Re8 Ta1 Ti1 W4 (Amm2, no. 38) by r2SCAN -> mean distance from Ta to its 8 nearest neighbours 2.734 Å
ordered Nb0.75Ta0.25W1.5Mo0.5 (Immm, no. 71) by r2SCAN -> mean distance from Ta to its 8 nearest neighbours 2.779 Å
Ni1 Ta1 V4 (Cmmm, no. 65) by r2SCAN -> mean distance from Ta to its 8 nearest neighbours 2.628 Å
Ge1 Nb1 Ta4 (Amm2, no. 38) by r2SCAN -> mean distance from Ta to its 8 nearest neighbours 2.839 Å
Au1 Nb3 Ta2 (Cmmm, no. 65) by r2SCAN -> mean distance from Ta to its 8 nearest neighbours 2.841 Å
Ta4SeS11 (Pm) by r2SCAN+D3(BJ) -> mean distance from Ta to its 8 nearest neighbours 2.545 Å
TaNb5Se24I2 (Cccm) by PBEsol -> mean distance from Ta to its 8 nearest neighbours 2.644 Å
Mo1 Nb3 Ta2 W6 (Immm, no. 71) by r2SCAN -> mean distance from Ta to its 8 nearest neighbours 2.787 Å